Relaxed structures from a DFT study of PtO(cod) adsorbed on Pt(111)

They can include metastable forms and reference structures, such as a clean host or a free molecule. Learned potentials proposed many of the starting structures, and made any amorphous part.

A slab (C8H12OPt101), relaxed in rev-vdW-DF2 with the first 50 atoms held:
122
Lattice="13.9799 0 0 -6.99 12.107 0 0 0 25" pbc="T T F"
Pt 0 0 6
Pt 2.796 0 6
Pt 5.592 0 6
Pt 8.388 0 6
Pt 11.184 0 6
Pt -1.398 2.421 6
Pt 1.398 2.421 6
Pt 4.194 2.421 6
Pt 6.99 2.421 6
Pt 9.786 2.421 6
Pt -2.796 4.843 6
Pt 0 4.843 6
Pt 2.796 4.843 6
Pt 5.592 4.843 6
Pt 8.388 4.843 6
Pt -4.194 7.264 6
Pt -1.398 7.264 6
Pt 1.398 7.264 6
Pt 4.194 7.264 6
Pt 6.99 7.264 6
Pt -5.592 9.686 6
Pt -2.796 9.686 6
Pt 0 9.686 6
Pt 2.796 9.686 6
Pt 5.592 9.686 6
Pt 0 1.614 8.283
Pt 2.796 1.614 8.283
Pt 5.592 1.614 8.283
Pt 8.388 1.614 8.283
Pt 11.184 1.614 8.283
Pt -1.398 4.036 8.283
Pt 1.398 4.036 8.283
Pt 4.194 4.036 8.283
Pt 6.99 4.036 8.283
Pt 9.786 4.036 8.283
Pt -2.796 6.457 8.283
Pt 0 6.457 8.283
Pt 2.796 6.457 8.283
Pt 5.592 6.457 8.283
Pt 8.388 6.457 8.283
Pt -4.194 8.878 8.283
Pt -1.398 8.878 8.283
Pt 1.398 8.878 8.283
Pt 4.194 8.878 8.283
Pt 6.99 8.878 8.283
Pt -5.592 11.3 8.283
Pt -2.796 11.3 8.283
Pt 0 11.3 8.283
Pt 2.796 11.3 8.283
Pt 5.592 11.3 8.283
Pt 1.4 0.809 10.534
Pt 4.188 0.806 10.541
Pt 6.991 0.795 10.531
Pt 9.786 0.818 10.534
Pt 12.595 0.814 10.534
Pt 0.019 3.236 10.539
Pt 5.594 3.209 10.534
Pt 8.392 3.231 10.538
Pt 11.195 3.238 10.541
Pt 4.19 5.613 10.536
Pt 7.001 5.641 10.531
Pt -1.376 5.657 10.536
Pt 9.802 5.659 10.537
Pt -2.78 8.081 10.537
Pt 0.026 8.068 10.55
Pt 5.605 8.065 10.542
Pt 8.403 8.076 10.537
Pt -4.208 10.499 10.542
Pt -1.383 10.492 10.535
Pt 2.803 3.247 10.581
Pt 1.434 5.649 10.589
Pt 2.813 8.085 10.56
Pt 1.44 10.484 10.607
Pt 4.201 10.493 10.559
Pt 6.953 10.469 10.613
Pt 4.282 7.118 12.72
Pt 0.021 0.036 12.843
Pt 2.799 0.007 12.844
Pt 5.583 0.015 12.843
Pt 11.199 0.106 12.796
Pt 1.412 2.425 12.842
Pt 4.2 2.41 12.849
Pt 7.003 2.429 12.836
Pt -1.372 2.464 12.836
Pt 9.803 2.468 12.84
Pt 5.663 4.784 12.817
Pt -2.77 4.872 12.839
Pt 0.009 4.864 12.823
Pt 8.438 4.851 12.837
Pt -4.168 7.28 12.838
Pt -1.384 7.287 12.836
Pt 1.423 7.313 12.845
Pt 7.049 7.252 12.82
Pt -2.793 9.703 12.828
Pt -0.03 9.725 12.847
Pt 8.358 0.089 12.851
Pt -5.573 9.692 12.853
Pt 5.615 9.714 12.946
Pt 2.738 9.846 12.932
Pt 2.813 4.803 13.113
O 4.126 9.513 14.368
H 5.578 5.397 15.045
Pt 3.036 7.698 14.986
C 2.611 4.809 15.235
H 0.928 6.115 15.156
H 1.917 3.951 15.337
C 1.917 6.084 15.647
H 4.293 3.532 15.679
H 5.548 7.629 15.762
C 3.877 4.495 16.019
C 5.011 5.529 15.997
C 4.72 7.002 16.123
H 5.745 5.272 16.786
C 3.807 7.629 17.011
H 3.547 4.321 17.061
C 1.677 6.284 17.16
H 0.855 7.011 17.25
H 4.026 8.664 17.294
H 1.309 5.344 17.611
C 2.897 6.831 17.923
H 3.479 6.014 18.38
H 2.558 7.469 18.752

A slab (C8H12OPt101), relaxed in rev-vdW-DF2 with the first 50 atoms held:
122
Lattice="13.9799 0 0 -6.99 12.107 0 0 0 25" pbc="T T F"
Pt 0 0 6
Pt 2.796 0 6
Pt 5.592 0 6
Pt 8.388 0 6
Pt 11.184 0 6
Pt -1.398 2.421 6
Pt 1.398 2.421 6
Pt 4.194 2.421 6
Pt 6.99 2.421 6
Pt 9.786 2.421 6
Pt -2.796 4.843 6
Pt 0 4.843 6
Pt 2.796 4.843 6
Pt 5.592 4.843 6
Pt 8.388 4.843 6
Pt -4.194 7.264 6
Pt -1.398 7.264 6
Pt 1.398 7.264 6
Pt 4.194 7.264 6
Pt 6.99 7.264 6
Pt -5.592 9.686 6
Pt -2.796 9.686 6
Pt 0 9.686 6
Pt 2.796 9.686 6
Pt 5.592 9.686 6
Pt 0 1.614 8.283
Pt 2.796 1.614 8.283
Pt 5.592 1.614 8.283
Pt 8.388 1.614 8.283
Pt 11.184 1.614 8.283
Pt -1.398 4.036 8.283
Pt 1.398 4.036 8.283
Pt 4.194 4.036 8.283
Pt 6.99 4.036 8.283
Pt 9.786 4.036 8.283
Pt -2.796 6.457 8.283
Pt 0 6.457 8.283
Pt 2.796 6.457 8.283
Pt 5.592 6.457 8.283
Pt 8.388 6.457 8.283
Pt -4.194 8.878 8.283
Pt -1.398 8.878 8.283
Pt 1.398 8.878 8.283
Pt 4.194 8.878 8.283
Pt 6.99 8.878 8.283
Pt -5.592 11.3 8.283
Pt -2.796 11.3 8.283
Pt 0 11.3 8.283
Pt 2.796 11.3 8.283
Pt 5.592 11.3 8.283
Pt 1.413 0.804 10.541
Pt 4.211 0.816 10.54
Pt 6.992 0.815 10.536
Pt 9.79 0.801 10.539
Pt 12.592 0.803 10.542
Pt 0.012 3.226 10.542
Pt 2.808 3.228 10.542
Pt 8.405 3.225 10.549
Pt 11.199 3.22 10.54
Pt 9.799 5.646 10.547
Pt -1.384 5.653 10.537
Pt 1.406 5.651 10.539
Pt -2.803 8.066 10.546
Pt -0.003 8.076 10.538
Pt 2.787 8.078 10.521
Pt 5.596 8.073 10.547
Pt -4.187 10.482 10.54
Pt -1.398 10.492 10.543
Pt 1.391 10.495 10.539
Pt 4.193 10.494 10.538
Pt 6.998 10.494 10.543
Pt 5.606 3.269 10.611
Pt 4.21 5.649 10.557
Pt 7.006 5.647 10.551
Pt 8.363 8.056 10.598
Pt 0.023 0.005 12.84
Pt 11.206 -0.001 12.841
Pt -1.363 2.409 12.844
Pt 1.421 2.416 12.837
Pt 4.207 2.398 12.844
Pt 7.04 2.359 12.848
Pt 9.835 2.38 12.848
Pt -2.73 4.824 12.824
Pt 0.025 4.834 12.839
Pt 2.8 4.839 12.826
Pt 8.486 4.763 12.838
Pt -1.372 7.263 12.842
Pt 1.383 7.267 12.84
Pt 4.113 7.319 12.78
Pt -5.559 9.714 12.846
Pt -2.774 9.688 12.848
Pt 0.005 9.683 12.845
Pt 2.788 9.707 12.841
Pt 5.591 9.719 12.828
Pt -4.17 12.105 12.831
Pt -1.381 12.093 12.841
Pt 1.416 12.088 12.84
Pt 5.644 4.773 12.907
Pt -4.129 7.264 12.855
Pt 7.043 7.317 12.861
O 6.134 6.174 14.36
Pt 7.935 5.725 15.186
H -3.332 5.784 15.2
H 9.624 3.69 15.592
C 9.942 5.752 16.04
C 9.331 4.502 16.271
H 6.85 7.916 16.27
H -4.864 8.627 16.252
C 7.589 7.243 16.72
H -2.955 7.415 16.829
C 8.923 7.872 17.032
H 6.038 5.824 17.092
C -3.882 6.87 17.058
C 7.109 6.014 17.215
H 8.024 3.197 17.31
C 8.675 4.051 17.554
H 8.864 8.425 17.988
H 10.229 6.44 18.062
H 9.447 3.665 18.245
C 7.836 5.153 18.23
H 7.094 4.683 18.892
H 8.466 5.786 18.87

A slab (C8H12OPt101), relaxed in rev-vdW-DF2 with the first 50 atoms held:
122
Lattice="13.9799 0 0 -6.99 12.107 0 0 0 25" pbc="T T F"
Pt 0 0 6
Pt 2.796 0 6
Pt 5.592 0 6
Pt 8.388 0 6
Pt 11.184 0 6
Pt -1.398 2.421 6
Pt 1.398 2.421 6
Pt 4.194 2.421 6
Pt 6.99 2.421 6
Pt 9.786 2.421 6
Pt -2.796 4.843 6
Pt 0 4.843 6
Pt 2.796 4.843 6
Pt 5.592 4.843 6
Pt 8.388 4.843 6
Pt -4.194 7.264 6
Pt -1.398 7.264 6
Pt 1.398 7.264 6
Pt 4.194 7.264 6
Pt 6.99 7.264 6
Pt -5.592 9.686 6
Pt -2.796 9.686 6
Pt 0 9.686 6
Pt 2.796 9.686 6
Pt 5.592 9.686 6
Pt 0 1.614 8.283
Pt 2.796 1.614 8.283
Pt 5.592 1.614 8.283
Pt 8.388 1.614 8.283
Pt 11.184 1.614 8.283
Pt -1.398 4.036 8.283
Pt 1.398 4.036 8.283
Pt 4.194 4.036 8.283
Pt 6.99 4.036 8.283
Pt 9.786 4.036 8.283
Pt -2.796 6.457 8.283
Pt 0 6.457 8.283
Pt 2.796 6.457 8.283
Pt 5.592 6.457 8.283
Pt 8.388 6.457 8.283
Pt -4.194 8.878 8.283
Pt -1.398 8.878 8.283
Pt 1.398 8.878 8.283
Pt 4.194 8.878 8.283
Pt 6.99 8.878 8.283
Pt -5.592 11.3 8.283
Pt -2.796 11.3 8.283
Pt 0 11.3 8.283
Pt 2.796 11.3 8.283
Pt 5.592 11.3 8.283
Pt 1.413 0.807 10.538
Pt 4.205 0.808 10.543
Pt 7.001 0.788 10.54
Pt 9.789 0.798 10.543
Pt 12.59 0.801 10.539
Pt 0.009 3.217 10.537
Pt 2.808 3.236 10.543
Pt 5.592 3.23 10.541
Pt 8.39 3.218 10.541
Pt 11.189 3.221 10.543
Pt -1.398 5.645 10.541
Pt 1.404 5.643 10.547
Pt 7 5.641 10.544
Pt 9.791 5.643 10.542
Pt -2.792 8.073 10.538
Pt 0.001 8.064 10.548
Pt 5.604 8.066 10.546
Pt 8.401 8.07 10.539
Pt -4.181 10.497 10.539
Pt -1.383 10.489 10.536
Pt 7.009 10.496 10.523
Pt 4.208 5.678 10.598
Pt 2.802 8.061 10.551
Pt 1.438 10.463 10.612
Pt 4.197 10.48 10.555
Pt 0.027 0.013 12.838
Pt 11.199 0 12.823
Pt 1.406 2.402 12.842
Pt 4.205 2.403 12.849
Pt 6.997 2.403 12.833
Pt 9.792 2.407 12.839
Pt 12.584 2.409 12.84
Pt -0.023 4.8 12.822
Pt 8.403 4.822 12.842
Pt 11.18 4.822 12.844
Pt -4.184 7.248 12.841
Pt -1.437 7.247 12.845
Pt 1.303 7.228 12.83
Pt 7.037 7.247 12.831
Pt -5.552 9.683 12.84
Pt -2.804 9.682 12.841
Pt 5.697 9.727 12.782
Pt -4.181 12.105 12.844
Pt -1.399 12.102 12.845
Pt 8.381 0.005 12.852
Pt 2.788 4.787 12.853
Pt 5.624 4.8 12.853
Pt 4.231 7.189 12.865
Pt -0.062 9.681 12.852
Pt 2.731 9.679 12.904
O 3.704 8.552 14.36
H 1.017 4.908 15.205
Pt 2.383 7.25 15.188
H -0.238 6.876 15.574
C 1.35 5.532 16.046
H 4.228 4.735 16.292
C 0.601 6.707 16.262
H 4.808 7.038 16.296
C 3.843 6.764 16.738
H 2.192 3.746 16.861
C 2.211 4.824 17.079
C 3.679 5.3 17.062
H 3.444 8.831 17.091
C 3.044 7.82 17.219
H 0.166 8.515 17.278
C 0.549 7.516 17.536
H 4.172 5.071 18.025
H 1.765 4.946 18.077
H -0.192 7.069 18.225
C 1.92 7.66 18.225
H 2.123 6.798 18.875
H 1.901 8.544 18.879

A slab (C8H12OPt101), relaxed in rev-vdW-DF2 with the first 50 atoms held:
122
Lattice="13.9799 0 0 -6.99 12.107 0 0 0 25" pbc="T T F"
Pt 0 0 6
Pt 2.796 0 6
Pt 5.592 0 6
Pt 8.388 0 6
Pt 11.184 0 6
Pt -1.398 2.421 6
Pt 1.398 2.421 6
Pt 4.194 2.421 6
Pt 6.99 2.421 6
Pt 9.786 2.421 6
Pt -2.796 4.843 6
Pt 0 4.843 6
Pt 2.796 4.843 6
Pt 5.592 4.843 6
Pt 8.388 4.843 6
Pt -4.194 7.264 6
Pt -1.398 7.264 6
Pt 1.398 7.264 6
Pt 4.194 7.264 6
Pt 6.99 7.264 6
Pt -5.592 9.686 6
Pt -2.796 9.686 6
Pt 0 9.686 6
Pt 2.796 9.686 6
Pt 5.592 9.686 6
Pt 0 1.614 8.283
Pt 2.796 1.614 8.283
Pt 5.592 1.614 8.283
Pt 8.388 1.614 8.283
Pt 11.184 1.614 8.283
Pt -1.398 4.036 8.283
Pt 1.398 4.036 8.283
Pt 4.194 4.036 8.283
Pt 6.99 4.036 8.283
Pt 9.786 4.036 8.283
Pt -2.796 6.457 8.283
Pt 0 6.457 8.283
Pt 2.796 6.457 8.283
Pt 5.592 6.457 8.283
Pt 8.388 6.457 8.283
Pt -4.194 8.878 8.283
Pt -1.398 8.878 8.283
Pt 1.398 8.878 8.283
Pt 4.194 8.878 8.283
Pt 6.99 8.878 8.283
Pt -5.592 11.3 8.283
Pt -2.796 11.3 8.283
Pt 0 11.3 8.283
Pt 2.796 11.3 8.283
Pt 5.592 11.3 8.283
Pt 1.399 0.811 10.541
Pt 4.193 0.805 10.544
Pt 6.992 0.8 10.546
Pt 12.584 0.807 10.544
Pt -0.012 3.227 10.541
Pt 2.806 3.229 10.54
Pt -1.4 5.637 10.535
Pt 1.403 5.64 10.544
Pt 4.205 5.637 10.546
Pt 6.989 5.65 10.548
Pt 9.787 5.651 10.549
Pt -2.788 8.066 10.539
Pt 0.006 8.056 10.539
Pt 2.797 8.059 10.538
Pt 5.587 8.07 10.536
Pt 8.393 8.074 10.54
Pt -4.191 10.492 10.543
Pt -1.395 10.482 10.538
Pt 1.402 10.474 10.523
Pt 4.195 10.49 10.54
Pt 6.992 10.492 10.542
Pt 9.786 0.81 10.555
Pt 5.62 3.204 10.597
Pt 8.388 3.23 10.552
Pt 11.149 3.207 10.611
Pt 0.003 0.002 12.84
Pt 1.396 2.424 12.833
Pt 0.012 4.846 12.842
Pt -2.756 4.892 12.846
Pt 8.415 4.946 12.835
Pt -4.174 7.303 12.844
Pt -1.382 7.269 12.84
Pt 1.404 7.253 12.844
Pt 4.188 7.271 12.843
Pt 6.98 7.309 12.823
Pt -5.59 9.7 12.843
Pt -2.798 9.684 12.84
Pt -0.005 9.652 12.838
Pt 2.81 9.654 12.839
Pt 5.596 9.691 12.839
Pt 1.401 11.995 12.781
Pt -4.201 12.104 12.841
Pt -1.415 12.074 12.824
Pt 4.205 12.095 12.829
Pt -1.375 2.422 12.852
Pt 4.157 2.418 12.852
Pt 6.922 2.429 12.858
Pt 9.825 2.479 12.911
Pt 2.79 4.842 12.852
Pt 5.563 4.883 12.859
O 8.359 2.205 14.361
Pt 7.856 3.993 15.185
H 6.504 6.346 15.203
H 8.833 6.448 15.61
C 6.868 5.738 16.043
H 4.736 3.644 16.232
H 6.439 1.989 16.251
C 8.256 5.799 16.282
C 6.677 2.957 16.707
H 4.889 5.897 16.832
C 5.486 3.828 17.018
H 8.659 2.263 17.084
C 5.809 5.337 17.056
C 7.984 3.116 17.209
H 10.021 5.271 17.329
C 8.958 5.429 17.567
H 5.024 3.505 17.969
H 6.125 5.648 18.063
C 8.392 4.159 18.232
H 8.923 6.287 18.265
H 9.161 3.728 18.889
H 7.536 4.403 18.875
